Simulation summary

Crystal & Space group & Functional & ΔE$_{hull}$ [meV/atom] & Energy of cohesion [eV atom⁻¹] & Mass density [g/cm³] & Formation energy with SOC [eV atom⁻¹] \\
\hline
Bi$_4$V$_2$O$_{11}$ & P$\bar{1}$ & r2SCAN meta-GGA & 11 & 4.80 & 7.41 & -1.758 \\